Computed values

According to HSE06, BeZnSe2 (Cm) (+1.6% uniaxial strain along [010]) has a largest Be–ligand distance in the first coordination shell of 2.297 Å and a mean ε_trans of -0.385 %. At the HSE06 level, BeCuGaSe3 (Cc) (-1% biaxial strain in the (001) plane) shows a largest Be–ligand distance in the first coordination shell of 2.274 Å and a lattice strain perpendicular to the (001) planes of 0.348 %.